Simulation summary

Crystal & Space group & Case & Functional & Remark & Vertical photoluminescence energy for electron capture at charge 0 [eV] \\
\hline
HfZrO$_4$ & Pc & lanthanum-on-hafnium substitution, total spin moment of 1 μB in the 0 charge state and 0 μB in the -1 charge state & r2SCAN & the same atoms are lower as another defect; such energies were too low in their lab check & 3.19 \\